Within DFT (r2SCAN), CsRbAgBiBr$_{6}$ (P4mm, no. 99) (remark: doubtful: it includes the strain energy of another functional's geometry) is found to have an energy of mixing from Cs2AgBiBr6 and Rb2AgBiBr6 in the P4/mmm structure of -0.507 meV/atom.